LuTaO₄ (lutetium orthotantalate) in P4̄m2, no. 115, at 6 GPa by HSE06@PBE => theoretical energy gap 4.5 eV
GeSi3O8 in C2/m, +2% biaxial strain in the (010) plane, other dimensions held by HSE06@PBE => theoretical energy gap 5.6 eV
Pb₂ZrTiO₆ (lead zirconate titanate 50/50) in I4/m, no. 87 by DFT (PBEsol) => theoretical energy gap 2.1 eV
Ba₂LaO₆Ta in C2/m, no. 12 by DFT (PBEsol) => theoretical energy gap 3.6 eV